| crystal | case | method | remark | smallest pseudocubic lattice constant [Å] | length of the middle pseudocubic axis [Å] | longest pseudocubic lattice constant [Å] |
|---|---|---|---|---|---|---|
| Hf<sub>0.5</sub>Zr<sub>0.5</sub>O<sub>2</sub> in the tetragonal P42/nmc structure with La replacing 6.25% of the cations, charge-balanced by vacancies on 1.56% of the O sites | epitaxially strained to the (111) plane of the polar phase at -2% biaxial strain, in its own lowest-energy orientation, single Hf<sub>15</sub>Zr<sub>15</sub>La<sub>2</sub>O<sub>63</sub> SQS | DFT (PBEsol) | not checked against measurements; the tetragonal cell is distorted, and is tetragonal only on average | 5.101 | 5.110 | 5.240 |